{"formula": "bare Ru(0001) surface", "case": "dicarbonyl(cyclopentadienyl)cobalt adsorbed on a full inhibitor layer of bis(dimethylamino)dimethylsilane (bound by SiMe2(NMe2)2 → SiC6H17N2* + ½ H2; 1.9 per nm²), less one molecule per cell,, A = 1.57 nm² per cell", "xc": "r2SCAN+rVV10", "d_min(C_molecule–Ru_surface) [angstrom]": 2.07, "z(Co, precursor) − z(top heavy atom, undisturbed layer) [angstrom]": -2.4, "Bader charge of the adsorbate [e]": -1.32}